triclinic Ba2B10O17 [P-1, No. 2]; r²SCAN shifted to the HSE06 gap; direct absorption edge (α = 1 μm⁻¹) 7.91 eV; computed onset–gap separation (E_onset − E_gap) 0.28 eV; direct absorption edge (α = 10 μm⁻¹) 8.83 eV; coefficient of direct absorption for 589 nm light 0.00 per μm; ideal solar cell efficiency for a 0.5 μm thick absorber with direct absorption only 0.0 %
cubic Tb4IrIn [F-43m, No. 216]; DFT (r2SCAN); unscreened free-carrier plasma energy ħω_p 1.45 eV; lowest bulk plasmon energy 12.83 eV; solar absorptivity of the opaque material 44 %; T_vis of a 10 nm film 24 %; average interband contribution to Im(ε) in the 800–2500 nm range 43
orthorhombic TaVB3 [Cmcm, No. 63]; DFT (r2SCAN); volume-normalised absorption cross-section of a small spherical particle in water over 400–700 nm 15 μm²/μm³; volume-normalised absorption cross-section of a small spherical particle in water over 700–1350 nm 4.3 μm²/μm³
orthorhombic W3CrB2 [Fmm2, No. 42]; DFT (r2SCAN); magnetic polarization J 0.27 T; spin polarization of the density of states at the Fermi level 43 %